Computed values

[HSE06-D3(BJ)//r2SCAN+rVV10 with a CCSD(T) cluster correction] Si(111) with a single hydrogen atom chemisorbed on each first-layer silicon atom, etch step (*Si)3Si(NH2) + HF(g) → (*Si)2SiF(NH2) + *SiH (HF breaking the Si-Si back bond), simulation cell of 1.15 nm² (remark: not checked against measurements): adsorption energy of the pre-reaction complex (negative if exothermic) = -0.44 eV, E_rxn (product minus isolated reactants) = -0.32 eV
[ωB97M-V with measured sublimation enthalpies] reaction 3 MoO2F2(g) + 4 CH3CH2OH(g) → Mo(s) + 2 MoOF3(g) + 8 CO(g) + 12 H2(g) (remark: this method missed its lab check): change in enthalpy on reaction, ΔH, at 298 K = 10.11 eV
[r2SCAN+rVV10//rev-vdW-DF2] the reaction RhO(EtCp)* → Rh(EtCp)* + O* on Rh(111) (remark: the same calculation in rev-vdW-DF2 missed its lab check; the slab's lower magnetic state isn't used): Ea from the adsorbed reactant = 0.12 eV
[ωB97X-D3(BJ)] gaseous TaMeCl⁻, triplet, anion of: chloro(methyl)tantalum (remark: a ground state's spin is unsure): Ta–C separation = 2.200 angstrom, Ta–Cl separation = 2.398 angstrom, C–Ta–Cl interatomic angle = 178 deg
[HSE06 hybrid DFT] cubic CaF2, phosphorus at an interstitial site (remark: the guest may have taken a host atom's site; this charge state isn't settled): shortest P–Ca bond length, q = -2 = 2.59 angstrom
[PBE0-D3(BJ)/SMD//B3LYP-D4] Si-Si bond breaking in Si(OSiH3)(SiH3)2-SiH3 (cluster model of Si with a native oxide overlayer, etchant: HF2⁻, solvent: water), explicit solvation by 3 extra waters, 1 molar etchant, direct channel, not via an adduct (remark: this method missed its lab check; the change with temperature is unreliable; B3LYP-D4 and ωB97M-V disagree, so the saddle may be misplaced; a lower path may exist): log₁₀(k_TST/s⁻¹) per bond (80 °C, [etchant] = 1 M) = -4.0
[r2SCAN with a full core hole] amorphous phase of In-Ga-Zn-O with 3:1:1 cation stoichiometry, O atom (neighbours Ga at 1.87 Å (which has 4 O), Ga at 1.91 Å (4 O), In at 2.22 Å (6 O), In at 2.46 Å (6 O); 2.22 Å from the defect) at an O vacancy (charge +2; the missing O was bonded to 1 In and 2 Ga; nearest metals Ga at 2.0 Å, In at 2.1 Å, Ga at 2.3 Å, Zn at 2.7 Å and In at 3.4 Å) (remark: such values missed their lab check; a learned potential made the glass): oxygen K-edge absorption threshold shift ΔE relative to the same atom in the absence of the defect = 0.13 eV, O K-edge absorption centroid shift relative to the same atom without the defect = -0.12 eV
[r2SCAN meta-GGA] cubic RuAl in Pm-3m, No. 221, Mn substituting for Al at the (110) antiphase boundary, fault vector 1/2[1-11], slid laterally off the ideal configuration: magnetic moment of the manganese atom on the lattice site closest to the fault = 3.20 Bohr magnetons, magnetic moment of Mn far from the fault = 2.96 Bohr magnetons